r²SCAN predicts that AlTh₂LiSi₂ [No. 187] has a resistivity at 300 K of a square wire 8 nm wide in r2SCAN of 44.5 μΩ cm.